{"formula": "CuNiCaSi₂", "sg": "I4̄m2, No. 119", "case": "neutral Ca vacancy, 25-atom cell, chemical potentials of the pure elements", "xc": "DFT (r2SCAN)", "E_f [eV]": 3.79}
{"formula": "Zr₂PbBaO₆", "sg": "Cm, No. 8", "case": "neutral interstitial Cu, 30-atom cell, chemical potentials of the pure elements", "xc": "MACE-MPA-0 (machine-learned potential)", "E_f [eV]": 1.87}